Simulation summary

Calculations on a neutral Cu interstitial in half-Heusler ScPdSb (F-43m) (24-atom cell, from the pure elements) with LAK (remark: doubtful: it includes the strain energy of another functional's geometry) yield a defect formation enthalpy ΔHf of 1.60 eV. Calculations on a neutral tin self-interstitial in S7Sn4Te (R3m, rhombohedral) (24-atom cell, from the pure elements) with DFT-LDA (remark: doubtful: it includes the strain energy of another functional's geometry) yield a defect formation enthalpy ΔHf of -0.41 eV. With r2SCAN+SOC, we obtain for a neutral carbon vacancy (site 1 of 2) in C2GeSi9 (P1, triclinic) (24-atom cell, from the pure elements) (remark: doubtful: it includes the strain energy of another functional's geometry) a defect formation enthalpy ΔHf of 0.72 eV. With GGA-PBEsol, we obtain for a neutral magnesium vacancy (site 2 of 3) in Mg5S6Zn (Cmmm, orthorhombic) (24-atom cell, from the pure elements) a defect formation enthalpy ΔHf of 5.30 eV.